| Formula | Symmetry | Method | Result |
|---|---|---|---|
| 2-manganese tetraphosphide | - | DFT (r2SCAN) | elastic tensor component C11 340 GPa; elastic tensor component C12 47.2 GPa; elastic tensor component C13 79.1 GPa; elastic tensor component C22 310 GPa; elastic tensor component C23 62.4 GPa; elastic tensor component C33 284 GPa |
| Co2Zn | I4/mmm | DFT (r2SCAN) | Co–Co nearest-neighbor distance 2.35 angstrom; Co–Zn nearest-neighbor distance 2.55 angstrom |
| NaLiZrSe3 | P21/m | hybrid DFT (HSE06) | calculated E_g (direct) 1.93 eV; calculated band gap with SOC 1.80 eV |
| CaScAu4Ga2 | No. 166 | DFT (r2SCAN) | optical reflectivity R at 450 nm 54 %; optical reflectivity R at 550 nm 66 %; optical reflectivity R at 633 nm 74 %; optical reflectivity R at 650 nm 75 % |
| Rb2Te2O7 | No. 55 | DFT (r2SCAN) | volume 15.4 A^3/atom |
| YFeF6 | R-3 | r2SCAN+U | total magnetic moment per atom 0.00 μ_B/atom |
| Rb2AgBr3 | No. 62 | r2SCAN+rVV10 shifted to the HSE06 gap | long-wavelength refractive index 1.75; optical permittivity ε_opt 3.06; index of refraction n for 589 nm light 1.79; zero-frequency electronic birefringence Δn(0) 0.019; birefringence at a wavelength of 589 nm 0.024; Abbe number 29 |
| ZrIr2Zn | No. 123 | DFT (r2SCAN) | magnitude of e²qQ/h at the Zn site 0.578 MHz; Zn NQR frequency ν_NQR (highest line) 0.173 MHz |
| In2SiSe3 | No. 2 | r2SCAN+rVV10 shifted to the HSE06 gap | calculated energy difference ΔE (absorption onset minus band gap) 0.31 eV; E_onset (direct absorption, α = 10/μm) 1.78 eV; absorption coefficient at 589 nm from direct transitions 19 per μm; ideal solar cell efficiency for a 0.5 μm thick absorber with direct absorption only 23.2 % |
| PrCu2Sn2 | No. 129 | DFT (r2SCAN) | N(E_F) 0.33 per eV per atom |
| Cs2SrPbBr6 | No. 123 | r2SCAN+rVV10 | magnitude of e²qQ/h at the Sr site 6.31 MHz; Sr NQR frequency ν_NQR (highest line) 1.05 MHz; V_zz at the Pb nucleus 2.59 ×10²¹ V/m²; Pb quadrupolar asymmetry parameter η_Q 0.00 |
| Ca5Sb3 | No. 193 | r2SCAN+rVV10 | V_zz at the Sb nucleus 4.55 ×10²¹ V/m²; Sb quadrupolar asymmetry parameter η_Q 0.99; magnitude of e²qQ/h at the Sb site 59.8 MHz; Sb NQR frequency ν_NQR (highest line) 15.8 MHz |
| Pt6Cu5 | No. 2 | DFT (r2SCAN) | volume 13.7 A^3/atom |
| CrAt2 | No. 12 | r2SCAN+rVV10 shifted to the HSE06 gap | long-wavelength refractive index 2.40; optical permittivity ε_opt 5.75; index of refraction n for 589 nm light 3.16; zero-frequency electronic birefringence Δn(0) 0.135; birefringence at a wavelength of 589 nm 1.023; E_onset (direct absorption, α = 1/μm) 2.09 eV |
| Ba4Au3S | No. 6 | DFT (r2SCAN) | avg. Bader charge (Ba) 1.28 e; avg. Bader charge (Au) -1.21 e; avg. Bader charge (S) -1.49 e |
| C16H15F3N2S | No. 2 | hybrid DFT (HSE06) | calculated band gap E_g 4.24 eV |
| Tl4Ra3O9 | No. 155 | DFT (r2SCAN) | volume 17.4 A^3/atom |
| Fe2NbBr8 | No. 12 | r2SCAN+U+rVV10 | volume 29.7 A^3/atom |
| GaAl2VO6 | No. 146 | r2SCAN+U | Pugh's ductility index (B/G) 2.05; longitudinal sound velocity 8.98 km s⁻¹; transverse acoustic velocity 4.88 km s⁻¹; mean acoustic wave velocity 5.45 km s⁻¹; θ_D 774 K; minimum lattice thermal conductivity 2.4 W/(m·K) |
| Ca3Au4Al7 | No. 12 | DFT (r2SCAN) | elastic tensor component C44 57.0 GPa; elastic tensor component C55 31.5 GPa; elastic tensor component C66 41.9 GPa; elastic tensor component C15 1.6 GPa; elastic tensor component C25 -10.4 GPa; elastic tensor component C35 5.7 GPa |
| CuCoCr4S8 | F-43m | DFT (r2SCAN) | real relative permittivity (n² − k²) at 633 nm 7.5; absorptive part ε_2 of the complex permittivity for 633 nm light 3.4 |
| LaHfTiIr2 | No. 119 | DFT (r2SCAN) | per-atom electron population of the occupied Ti(3d) states 2.8; occupied Ti 3d band center relative to the Fermi level -2.03 eV; per-atom electron population of the occupied Ir(5d) states 8.0; occupied Ir 5d band center relative to the Fermi level -3.17 eV |
| Cs2SrUSe4 | No. 10 | r2SCAN+rVV10 | U–Se nearest-neighbor distance 2.81 angstrom; Sr–Se nearest-neighbor distance 3.09 angstrom; Cs–Se nearest-neighbor distance 3.52 angstrom |
| C8H6AgN3 | No. 14 | r2SCAN+rVV10 | V_zz at the Ag nucleus -22.1 ×10²¹ V/m²; Ag quadrupolar asymmetry parameter η_Q 0.96 |